Computed values

Q: What does transition-state theory on rev-vdW-DF2//r2SCAN+rVV10 give for the reaction O-H* + Ru(PhEt)(Et-chd) → O-Ru(PhEt)(Et-chd·H)* (Ru(PhEt)(Et-chd) = (1-ethyl-1,4-cyclohexadiene)(ethylbenzene)ruthenium) at a full inhibitor layer of acetic acid (bound by AcOH + OH* → C2H3O2* + H2O; 3.4 per nm²), less one molecule per cell, on amorphous SiO2 with 4.1 OH per nm² (1.45 nm² cell, gas at 10 Pa) (remark: not checked against measurements; a spectator ligand has slipped on or left its metal; an unconfirmed saddle; crowded by its periodic images; one patch of a glass that a learned potential made; the slab has a lower form; with estimated vibrations)?
A: The Arrhenius activation energy of the reaction from the adsorbed state (250 °C) is 1.73 eV, the log10 of the rate constant of the reaction from the adsorbed state in s⁻¹ (250 °C) is -3.6 and the log10 of the forward rate per site in s⁻¹, ignoring the reverse reaction (250 °C) is -12.5.

Task: estimate the harmonic transition-state theory on RPBE//rev-vdW-DF2 result for the reaction CH3NCH* → CH3N* + CH* on Si/Ti-terminated C54-TiSi2(131) (axes a < b < c) (remark: the surface itself rearranges).
Answer: log10 of the forward rate constant in s⁻¹ (200 °C) 0.8, log10 of the forward rate constant in s⁻¹ (300 °C) 3.1, log10 of the forward rate constant in s⁻¹ (400 °C) 4.7 and log10 of the backward rate constant in s⁻¹ (300 °C, per site at unit coverages) -5.6

Task: estimate the transition-state theory on HSE06-D3(BJ)//r2SCAN+rVV10 with a CCSD(T) cluster correction result for the reaction Si2H6(g) → SiH3* + SiH3* (dissociative adsorption) at the two atoms of one dimer (bare Si and bare Si) on otherwise H-covered Si(001)-2×1, with one C atom just under the site (2.36 nm² cell) (remark: r2SCAN+rVV10 missed its lab check on barriers; a lower path may exist).
Answer: log10 of the rate of crossing the barrier in s⁻¹ (from the gas at 1 Torr, per free site, 400 °C) 0.3, log10 of the rate of crossing the barrier in s⁻¹ (from the gas at 1 Torr, per free site, 600 °C) 0.7, log10 of the rate of crossing the barrier in s⁻¹ (from the gas at 1 Torr, per free site, 800 °C) 1.1, log10 of the rate of crossing the barrier in s⁻¹ (from the gas at 1 Torr, per free site, 1000 °C) 1.3, log10 of the rate constant of crossing the barrier in s⁻¹ (from the adsorbed state, 400 °C) 7.5 and log10 of the rate constant of crossing the barrier in s⁻¹ (from the adsorbed state, 600 °C) 8.6

Task: estimate the DD-PBE0 on HSE06 geometries result for substitutional Cu in diamond (carbon) (charge -2, spin 1/2, about Cs symmetry, nucleus: Cu with 6 C at 1.78 to 2.49 Å, part of the defect and with the most spin) (remark: transition-metal guests' couplings missed their lab check; much of the isotropic part may be the PAW potential's error; the orbital term is left out, and may be large).
Answer: isotropic ⁶³Cu hyperfine coupling a -80.5 MHz